First-principles data

SiC (carborundum) (space group #115) (-0.5% (001) biaxial strain) was studied in r²SCAN, where its strain normal to the (001) plane equals 0.292 %.
Hf2Ir2Co2InGa (space group P-4m2) (-2% biaxial strain in the (001) plane) was studied in r²SCAN, where its strain normal to the (001) plane equals 1.902 %.
Within r²SCAN, Ru₃Ni₂Cu intermetallic (space group #99) (-1.5% (001) biaxial strain) is found to have a strain normal to the (001) plane of 2.106 %.
BaCo₆As₂ (barium cobalt arsenide) (space group #123) (+1.6% (001) biaxial strain) was studied in PBEsol, where its strain normal to the (001) plane equals -2.244 %.
Within r²SCAN, Hf₄CoNi₃Ge₄ (hafnium cobalt nickel germanide) (space group #121) (-2% (001) biaxial strain) is found to have a strain normal to the (001) plane of 1.510 %.
Within r²SCAN, Sr3NiN2O (space group P4/mmm) (-0.75% biaxial strain in the (001) plane) is found to have a strain normal to the (001) plane of 0.329 %.
Within PBEsol, TaMn₂Ga intermetallic (space group #123) (+2.4% (001) biaxial strain) is found to have a strain normal to the (001) plane of -2.918 %.
Within HSE06, InN (indium(III) nitride) (space group #136) (-1.5% (001) biaxial strain) is found to have a strain normal to the (001) plane of 1.280 %.
Within r²SCAN, InSc₄N₅ (indium scandium nitride) (space group #87) (+1.5% (001) biaxial strain) is found to have a strain normal to the (001) plane of -0.953 %.
Within r²SCAN, PtPd2Tl (space group P4/mmm) (-0.8% biaxial strain in the (001) plane) is found to have a strain normal to the (001) plane of 1.236 %.
Within r²SCAN, K₂LiAg₃V₂O₈ (space group #81) (-1% (001) biaxial strain) is found to have a strain normal to the (001) plane of 2.226 %.
Within r²SCAN, Al3N2As (space group I-4m2) (+0.75% biaxial strain in the (001) plane) is found to have a strain normal to the (001) plane of -1.089 %.
Within r²SCAN, beta-PbO2 (space group P42/mnm) (+2% biaxial strain in the (001) plane) is found to have a strain normal to the (001) plane of -1.619 %.
K₃Mg₂F₇ (potassium magnesium fluoride) (space group #139) (-1% (001) biaxial strain) was studied in r²SCAN, where its strain normal to the (001) plane equals 0.609 %.
Within PBEsol, CoAg₆Al intermetallic (space group #123) (+2.25% (001) biaxial strain) is found to have a strain normal to the (001) plane of -3.268 %.
Within r²SCAN, BaMg₂LaFe intermetallic (space group #123) (+1% (001) biaxial strain) is found to have a strain normal to the (001) plane of -0.380 %.
Within HSE06, AgCuAl2S4 (space group I-42m) (+1% biaxial strain in the (001) plane) is found to have a strain normal to the (001) plane of -1.268 %.
Within HSE06, MgBeSi2As4 (space group I-4) (-3% biaxial strain in the (001) plane) is found to have a strain normal to the (001) plane of 2.740 %.
Within r²SCAN, Ru2Al3 (space group I4/mmm) (-0.5% biaxial strain in the (001) plane) is found to have a strain normal to the (001) plane of 0.390 %.
Within r²SCAN, ZrSnSi₂O₈ (space group #82) (-1.5% (001) biaxial strain) is found to have a strain normal to the (001) plane of 1.673 %.
Within r²SCAN, YRuPO (space group #129) (-1% (001) biaxial strain) is found to have a strain normal to the (001) plane of 1.140 %.
LiHg₂InSe₂S₂ (space group #81) (-1% (001) biaxial strain) was studied in r²SCAN, where its strain normal to the (001) plane equals 1.329 %.
GdAgOSe (space group #129) (+4.5% (001) biaxial strain) was studied in PBEsol, where its strain normal to the (001) plane equals -5.305 %.
Mg2CdHgTe4 (space group I-4) (-3% biaxial strain in the (001) plane) was studied in HSE06, where its strain normal to the (001) plane equals 3.781 %.
Within HSE06, LiCd₂InSe₄ (lithium cadmium indium selenide) (space group #121) (-3% (001) biaxial strain) is found to have a strain normal to the (001) plane of 3.725 %.
Within PBEsol, Ti3Co5Al2 (space group P4/mmm) (-1.2% biaxial strain in the (001) plane) is found to have a strain normal to the (001) plane of 1.334 %.
Mn₂CoAl₃ intermetallic (space group #123) (-3% (001) biaxial strain) was studied in PBEsol, where its strain normal to the (001) plane equals 4.251 %.
C₆N₆O₃ (space group #4) (+0.75% (001) biaxial strain) was studied in r2SCAN+D3(BJ) (remark: doubtful: the cell may not be fully relaxed), where its strain normal to the (001) plane equals -0.801 %.
Within PBEsol, NaAlSi (sodium aluminum silicide) (space group #129) (-1% (001) biaxial strain) is found to have a strain normal to the (001) plane of 0.571 %.
Within r²SCAN, CaScAl₆ intermetallic (space group #123) (+3% (001) biaxial strain) is found to have a strain normal to the (001) plane of -1.173 %.
Within r²SCAN, Pt₅LiAg₂ intermetallic (space group #139) (-3% (001) biaxial strain) is found to have a strain normal to the (001) plane of 3.561 %.
Mo2VSi2 (space group P4/mbm) (-2.4% biaxial strain in the (001) plane) was studied in r²SCAN, where its strain normal to the (001) plane equals 2.811 %.